Simulation summary

Compound & Space group & Theory & Spin polarisation of the current, negative for the minority spin [%] & Lowest plasma frequency of any direction [eV] & Highest plasma frequency of any direction [eV] & Resistivity times mean free path [10⁻¹⁶ Ω m²] & Resistivity times mean free path, along the best axis [10⁻¹⁶ Ω m²] & Resistivity times mean free path, along the worst axis [10⁻¹⁶ Ω m²] \\
\hline
Fe4GaAl5 & Pmmm & r²SCAN & 0.00 & 1.75 & 2.75 & 29.3 & 20.2 & 49.6 \\
WMnIr2 & Pmma & r²SCAN & 0.00 & 2.32 & 4.35 & 13.7 & 9.4 & 26.9 \\
Mn$_{3}$Al$_{4}$ & Immm, No. 71 & r²SCAN & 0.00 & 2.19 & 3.89 & 18.1 & 12.3 & 33.4 \\
Co$_{7}$Al$_{3}$ & C2/m, No. 12 & r²SCAN & 82 & 4.97 & 5.92 & 11.1 & 8.3 & 14.6 \\
HfFeCo & Imma & r²SCAN & 24 & 3.51 & 3.79 & 13.7 & 13.0 & 14.6 \\
Ta$_{2}$W$_{3}$Ni$_{4}$ & I4mm, No. 107 & r²SCAN & 0.00 & 2.49 & 3.39 & 18.5 & 15.1 & 33.6 \\
La$_{2}$Al$_{9}$ & Cmcm, No. 63 & r²SCAN & 0.00 & 3.03 & 4.10 & 18.8 & 16.1 & 26.2 \\
HfCo$_{2}$Si$_{2}$ & I4/mmm, No. 139 & r²SCAN & 0.00 & 3.77 & 5.68 & 12.8 & 8.5 & 17.2 \\
VMnCo2 & Fm-3m & r²SCAN & 69 & 3.84 & 3.84 & 11.7 & 11.7 & 11.7 \\
Cu$_{2}$Al$_{3}$ & P$\bar{3}$m1, No. 164 & r²SCAN & 0.00 & 5.79 & 6.42 & 14.0 & 13.3 & 15.5 \\
Co$_{2}$WAl & Fm$\bar{3}$m, No. 225 & r²SCAN & 81 & 3.97 & 3.97 & 14.5 & 14.5 & 14.5 \\
MnFe$_{5}$Al$_{6}$ & Cmmm, No. 65 & r²SCAN & -4 & 2.64 & 3.01 & 21.8 & 19.4 & 24.4 \\
MoRe$_{7}$Al$_{4}$ & P4mm, No. 99 & r²SCAN & 0.00 & 1.06 & 4.19 & 18.0 & 12.4 & 160.7 \\
VRu$_{2}$Os$_{3}$ & P$\bar{6}$2m, No. 189 & r²SCAN & 0.00 & 5.13 & 5.82 & 7.1 & 5.3 & 8.6 \\
Ta$_{2}$FeAl$_{3}$ & R$\bar{3}$m, No. 166 & r²SCAN & 5 & 3.22 & 3.59 & 17.2 & 16.8 & 18.0 \\
HfNi & Pmma, No. 51 & r²SCAN & 0.00 & 3.27 & 5.25 & 13.3 & 9.6 & 21.5 \\
BaAl$_{4}$ & I4/mmm, No. 139 & r²SCAN & 0.00 & 2.25 & 4.43 & 26.6 & 20.7 & 62.7 \\
TcAl$_{2}$ & I4/mmm, No. 139 & r²SCAN & -5 & 3.55 & 3.84 & 13.8 & 12.3 & 14.6 \\
Ru$_{5}$Si & P$\bar{6}$2m, No. 189 & r²SCAN & 0.00 & 4.05 & 4.37 & 9.3 & 8.4 & 9.9 \\
Ti$_{2}$NiCu$_{3}$Al$_{2}$ & Pn$\bar{3}$m, No. 224 & r²SCAN & 0.00 & 3.79 & 3.79 & 15.5 & 15.5 & 15.5 \\
Fe$_{3}$Al$_{4}$ & C2/m, No. 12 & r²SCAN & 0.00 & 1.09 & 1.82 & 47.5 & 39.6 & 76.4 \\
CaCu5-type lanthanum pentanickel & - & r²SCAN & 7 & 3.68 & 4.43 & 12.4 & 9.7 & 14.4 \\
W$_{2}$ReRh$_{3}$ & P2/m, No. 10 & r²SCAN & 0.00 & 4.86 & 6.99 & 8.4 & 6.2 & 11.0 \\
Ti$_{2}$Co$_{3}$Si & P6$_{3}$/mmc, No. 194 & r²SCAN & -3 & 2.77 & 3.92 & 11.5 & 7.8 & 15.2 \\
ScHf$_{3}$Al$_{8}$ & R3m, No. 160 & r²SCAN & 0.00 & 2.47 & 2.55 & 28.7 & 28.2 & 28.9 \\
Ta3Co2Ni4 & I4/mmm & r²SCAN & 0.00 & 1.97 & 3.35 & 19.6 & 15.0 & 51.7 \\
B2 rhodium aluminide & Pm$\bar{3}$m, No. 221 & r²SCAN & 0.00 & 5.06 & 5.06 & 17.3 & 17.3 & 17.3 \\
iron monoaluminide & P4/mmm, No. 123 & r²SCAN & 0.00 & 4.58 & 4.96 & 10.6 & 9.6 & 11.1 \\
L12 uranium trialuminide & - & r²SCAN & 0.00 & 4.83 & 4.83 & 13.7 & 13.7 & 13.7 \\
MoAlSi & Fdd2, No. 43 & r²SCAN & 0.00 & 2.97 & 3.67 & 15.5 & 13.4 & 19.1 \\
ScTi3Ni12 & Im-3m & r²SCAN & 0.00 & 2.89 & 2.89 & 28.8 & 28.8 & 28.8 \\
Ta3NbNi2 & Cmmm & r²SCAN & 0.00 & 3.16 & 4.00 & 11.8 & 9.3 & 14.7 \\